First-principles data

Calculations on a (110)-oriented film of AlAs (~14 Å thick) with HSE06 yield an ionization energy of 5.79 eV.
Calculations on a Pb_Al center (site 1 of 2) in beta-AlF3 (on 1 of 6 sublattice sites) with PBEsol yield a lattice constant a of 7.120 Å, a unit-cell edge length b of 12.25 Å, a length of lattice vector c of 7.320 Å, a mean dopant–neighbour distance over the 6 closest atoms of 2.217 Å and a relative change in volume per atom of 5.840 %.
With rev-vdW-DF2, we obtain for Cd3S2Se in P-3m1 a density of states within about 0.4 eV of the Fermi energy of 0.243 states/eV per atom.
With optB88-vdW, we obtain for a Cd_In center (site 2 of 2) in InGa2N3 in P3m1 (on 1 of 6 sublattice sites) (remark: doubtful: it includes the strain energy of another functional's geometry) a substitution energy E_sub of 1.41 eV.
Calculations on the (001) facet of Fe2C in Pnnm (7.0 Å thick) with PBE yield a theoretical band gap of 0.00 eV.
Calculations on the (110) facet of PtAgCu2 in Pmm2 (4.4 Å thick) with r2SCAN yield a nearest-neighbor distance averaged over all atoms of 2.591 Å, a slab thickness between the outermost nuclei of 2.520 Å and a minimum distance between any two atoms of 2.545 Å.
With PBEsol, we obtain for the (110) facet of Ti4AgCu in P4/mmm (4.1 Å thick) a work function Φ of 3.94 eV.
Calculations on the (110) facet of SrPdPtAs2 in P4/nmm (8.9 Å thick) with PBE (remark: doubtful: it includes the strain energy of another functional's geometry) yield a surface formation energy of 0.66 J m-2.
With HSE06@PBE, we obtain for a two-dimensional structure of BiSb3Se2S4 an ionization energy of 6.14 eV.
With PBE+SOC, we obtain for the (010) surface of InI in Cmcm (6.2 Å film) a surface formation energy of 0.05 J m-2.
Calculations on the (100) surface of In2SeS in Pmn21 (4.1 Å film) with SCAN yield an ionization energy of 5.82 eV.
Calculations on the (10-10) facet of AuScO2 in P6_3/mmc (11.2 Å thick) with PBEsol yield a theoretical band gap of 1.86 eV.
With r2SCAN, we obtain for the (100) surface of ThCu2Si2 in I4/mmm (8.2 Å film) a density of states within about 0.2 eV of the Fermi energy of 0.436 states/eV per atom.
With r2SCAN, we obtain for a two-dimensional structure of BN in Fmm2 (1-layer) (remark: doubtful: it includes the strain energy of another functional's geometry) a formation energy per atom of -1.40 eV per atom.
With PBEsol, we obtain for the (111) facet of Pt in Fm-3m (11.4 Å thick) a surface formation energy of 1.90 J m-2. As measured, Pt (Fm-3m) has a mean surface energy of 2.28 J/m² (solid at melting point).
With PBEsol, we obtain for Y4Pt4Sn3Ge in P-43m a formation energy per atom of -1.01 eV per atom.